Q: What does PBE give for Pb2SbBr (P3m1)?
A: The harmonic average of the effective mass of holes over crystal directions is 0.765 m_0.